Computed values

ordered Ge₂.₅Si₀.₅N₄ (Pm), +1% uniaxial deformation along [010], cell otherwise fixed / HSE06@PBE / theoretical smallest direct gap 3.922 eV
Ba₂TiPbO₆ (P4mm) / GGA-PBEsol (remark: without LO-TO splitting) / highest phonon wavenumber at q = 0 (without LO–TO splitting) 708 cm⁻¹
Co₄Ag₃Al₇ (P3m1) / GGA-PBEsol / magnetization M 0.22 μ_B/atom
PbH4 (Cmcm) / LDA / mean density of states in a window of roughly ±0.2 eV centred on EF 0.150 states/eV per atom
WSe2, sheet / PBE0@PBE / ionization potential (IP) 5.67 eV
ReVS₂Se₂ (P6̄m2) / PBE+D3(BJ) / magnetization M 0.18 μ_B/atom
CSi₃O₈ (Fmm2) / GGA-PBE / volume 15.7 Å³ per atom
In₂NP (P3m1), lattice parameters set to In₂NAs values / PW91 / mean density of states in a window of roughly ±0.2 eV centred on EF 0.145 states/eV per atom
Cd₂HgSeTe₂ (P3m1), (0001)-plane biaxial strain: +1.5% / PET-MAD-S 1.6 (machine-learned potential) / strain energy Es 3.002 meV/atom / average in-plane normal stress (+ tensile, − compressive) 0.968 GPa
SnReTe₄ (P2/m) / MACE-MPA-0 (machine-learned potential) (remark: doubtful: it includes the strain energy of another functional's geometry) / heat of formation 0.00 eV atom⁻¹
Cr2CN (P-6m2), -4.5% uniaxial strain along [0001] / LDA / mean density of states in a window of roughly ±0.2 eV centred on EF 0.471 states/eV per atom
Zr2CS2 (I4/mmm) / r²SCAN+D3(BJ) (remark: doubtful) / lattice parameter c 10.74 angstrom
NaCl-type CdTe / LDA / density of states at the Fermi energy 0.514 states/eV per atom / avg. Fermi velocity vF 5.666 10⁵ m/s
Li2Co3TaO8 (R-3m), -2% uniaxial strain along [0001] / GGA-PBEsol / direction-averaged hole mass mh (harmonic mean) 2.925 m₀ / strain energy Es 2.615 meV/atom / applied uniaxial stress (σ > 0 for tension) -4.085 GPa
BaAl₂TiO₆ (P4/mmm) / r²SCAN (remark: doubtful: it includes the strain energy of another functional's geometry) / heat of formation -2.84 eV atom⁻¹
alpha-Co, (0001)-plane biaxial strain: -4.5% / SevenNet-l3i5 (machine-learned potential) / strain energy Es 30.91 meV/atom / average in-plane normal stress (+ tensile, − compressive) -14.71 GPa